DFT results

formula  symmetry  system  method  result
Al2HgO6Si  P2_1/c, no. 14  -  r2SCAN  net magnetic moment μ 0.0 Bohr magnetons per atom
Sc2Ti3Si4  Pnma  -  LDA  net magnetic moment μ 0.0 Bohr magnetons per atom
AuGa31As8P24  R3m  (12-32) surface  r2SCAN  surface energy σ 1.1 J/m²
breithauptite (NiSb)  P63/mmc  (20-21) surface  r2SCAN  r2SCAN molecular adsorption energy of H2S -0.43 eV
Sc15CmO24  R-3, no. 148  -  HSE06  computed VBM–CBM gap 4.5 eV
TlBH4  F-43m  -  r2SCAN+rVV10  ΔEf -0.1 eV atom⁻¹
Cu2In2Se3S  C2  -  r2SCAN  ΔEf -0.6 eV atom⁻¹
Al8P7Sb  P3m1, no. 156  -  HSE06  net magnetic moment μ 0.0 Bohr magnetons per atom